DFT results

1. CoCuIn in P3m1: PBE density of states N(E) averaged over approximately EF ± 0.2 eV 0.734 states/eV per atom